wz-AlN:Mg,Zr with 4.17% Mg and 4.17% Zr as percentages of all cation sites, fully relaxed Al44Mg2Zr2N48 supercell, one special quasi-random structure
functional: HSE06
remark: the same calculation in r2SCAN+rVV10 missed its lab check
high-frequency relative permittivity ε_∞ perpendicular to c: 4.27
ε_∞,∥: 4.47

dissociative electron ionisation of isolated La(OH) (products: La⁺, OH, 2 e⁻)
functional: PBE0-D3(BJ)//ωB97X-D3(BJ)
remark: not checked against measurements; an atom's spin-orbit lowering may be too small
thermochemical onset at 0 K: 10.71 eV

gas-phase reaction Zn(iBu)2 → Zn(iBu) + iBu
functional: r²SCAN-D4//PBE0-D3(BJ)
remark: the same calculation in ωB97M-V missed its lab check
BDE_298: 265.3 kJ mol⁻¹

the aqueous equilibrium [Mn(H2O)6]³⁺ + Cl⁻ ⇌ [MnCl(H2O)5]²⁺ + H2O
functional: ωB97M-V/SMD//B3LYP-D4 with 12 explicit outer waters
remark: this method missed its lab check; the method's mean absolute error on like measurements is 1.8 log units
decadic logarithm of the complexation constant at 25 °C: 1.0
Δ_rG⦵(25 °C): -5.9 kJ mol⁻¹